DFT results

[transition-state theory on rev-vdW-DF2//r2SCAN+rVV10] pristine TiN(100), reaction Si2Cl6 → Si(SiCl3)Cl2* + Cl* at a full inhibitor layer of butanethiol (bound by BuSH → C4H9S* + ½ H2; 5.6 per nm²), less one molecule per cell,, supercell area 1.78 nm², p_gas = 10 Pa (remark: not checked against measurements; a product has no bond to the surface, and might desorb; from a constrained structure, not a true saddle; includes a rearrangement of the surface; other bonds change too; the inhibitors move aside, over an unknown barrier; the product can fall back, so it assumes a further step that takes 1 s; the reference layer relaxed to a lower form; the top may be a constrained point on the way into the layer; with estimated vibrations): log10 of the net rate per site in s⁻¹ at 250 °C, ignoring competing reactions = -15.0, log10 of the net rate per site in s⁻¹ at 400 °C, ignoring competing reactions = -14.8, log10 of the net rate per site in s⁻¹ at 550 °C, ignoring competing reactions = -14.6
[transition-state theory on optB88-vdW//r2SCAN+rVV10] bare Ru(0001), reaction Co(iPr-amd)2 → C16H33CoN4* + H* (by C-H scission; Co(iPr-amd)2 = bis(N,N'-diisopropylacetamidinato)cobalt), 1.57 nm² cell, gas at 10 Pa (remark: r2SCAN+rVV10 missed its lab check on sticking probabilities; assumes that the H is carried off; the adsorbed molecule has a nearly broken bond): log10 of the net rate per site in s⁻¹ at 150 °C, ignoring competing reactions = 4.1, log10 of the net rate per site in s⁻¹ at 250 °C, ignoring competing reactions = 4.1, log10 of the net rate per site in s⁻¹ at 350 °C, ignoring competing reactions = 4.1, log10 of the net rate per site in s⁻¹ at 450 °C, ignoring competing reactions = 4.0
[transition-state theory on rev-vdW-DF2//r2SCAN+rVV10] a-SiO2 slab with 4.1 surface OH per nm², reaction O-[C3H9Si]* + Ir(MeCp)(chd) → O-Ir(chd)* + [C3H9Si]MeCp (Ir(MeCp)(chd) = (1,3-cyclohexadiene)(methylcyclopentadienyl)iridium) at a full inhibitor layer of (dimethylamino)trimethylsilane (bound by SiMe3(NMe2) + H* → SiC3H9* + C2H7N; 2.8 per nm²), less one molecule per cell,, supercell area 1.45 nm², p_gas = 10 Pa (remark: not checked against measurements; from a constrained structure, not a true saddle; one patch of a glass that a learned potential made; the final products' energy is unknown; the slab has a lower form; with estimated vibrations): log10 of the net rate per site in s⁻¹ at 150 °C, ignoring competing reactions = -35.5, log10 of the net rate per site in s⁻¹ at 250 °C, ignoring competing reactions = -29.1, log10 of the net rate per site in s⁻¹ at 350 °C, ignoring competing reactions = -24.7
[transition-state theory on rev-vdW-DF2//r2SCAN+rVV10] bare W(110), reaction C9H13O3Si* + H2O → SiPh(OMe)3 + OH* at a full inhibitor layer of trimethoxy(phenyl)silane (bound by SiPh(OMe)3 → SiC9H13O3* + ½ H2; 1.3 per nm²), 1.48 nm² cell, gas at 10 Pa (remark: r2SCAN+rVV10 missed its lab check on layers' densities and losses; a higher saddle may lie on the way; crowded by its periodic images; includes a rearrangement of the surface; some of the layer's molecules broke further as it was packed; the loss may only thin the layer): log10 of the net rate per site in s⁻¹ at 150 °C, ignoring competing reactions = -14.9, log10 of the net rate per site in s⁻¹ at 250 °C, ignoring competing reactions = -7.9, log10 of the net rate per site in s⁻¹ at 350 °C, ignoring competing reactions = -4.6, log10 of the net rate per site in s⁻¹ at 450 °C, ignoring competing reactions = -2.6
[transition-state theory on optB88-vdW//r2SCAN+rVV10] clean (111) surface of copper, reaction [C6H5N]H* + AlEt3 → [C6H5N]AlEt2* + C2H6 (AlEt3 = triethylaluminium) at a full inhibitor layer of aniline (bound by aniline → C6H6N* + ½ H2; 5.4 per nm²), supercell area 1.48 nm², p_gas = 10 Pa (remark: not checked against measurements; a lower path may exist; from a constrained structure, not a true saddle; the final products' energy is unknown; with estimated vibrations): log10 of the net rate per site in s⁻¹ at 150 °C, ignoring competing reactions = -60.8, log10 of the net rate per site in s⁻¹ at 250 °C, ignoring competing reactions = -49.5, log10 of the net rate per site in s⁻¹ at 350 °C, ignoring competing reactions = -41.8
[transition-state theory on optB88-vdW//r2SCAN+rVV10] amorphous HfO2 with 6.7 OH per nm², reaction HfCl4 → HfCl3* + Cl* at a full inhibitor layer of dichlorodimethylsilane (bound by SiMe2Cl2 + H* → SiC2H6Cl* + HCl; 3.3 per nm²), 1.19 nm² cell, gas at 10 Pa (remark: not checked against measurements; an unconfirmed saddle; one patch of a glass that a learned potential made; the product can fall back, so it assumes a further step that takes 1 s; with estimated vibrations): log10 of the net rate per site in s⁻¹ at 150 °C, ignoring competing reactions = -26.2, log10 of the net rate per site in s⁻¹ at 250 °C, ignoring competing reactions = -23.7, log10 of the net rate per site in s⁻¹ at 350 °C, ignoring competing reactions = -22.1
[transition-state theory on r2SCAN+rVV10] β-Si3N4(0001) with 6.0 OH and 6.0 NH per nm², carrying the product of O-H* + Ru(dmpd)2 → O-Ru(dmpd)* + Hdmpd, reaction Ru(dmpd)* + H2 → RuH* + Hdmpd, supercell area 1.50 nm², p_gas = 10 Pa (remark: not checked against measurements; a spin crossing wasn't calculated; the precursor's own reaction is doubtful; the product can fall back, so it assumes a further step that takes 1 s; the saddle may be that of another motion; the slab has a lower form): log10 of the net rate per site in s⁻¹ at 150 °C, ignoring competing reactions = -9.8, log10 of the net rate per site in s⁻¹ at 250 °C, ignoring competing reactions = -10.0, log10 of the net rate per site in s⁻¹ at 350 °C, ignoring competing reactions = -10.2, log10 of the net rate per site in s⁻¹ at 450 °C, ignoring competing reactions = -9.0